Calculated properties

compound, space group, method, N(E) within ~0.2 eV of EF [states/eV per atom]
tetragonal Ni2Si2Sr, "I4/mmm, No. 139", WC, 0.595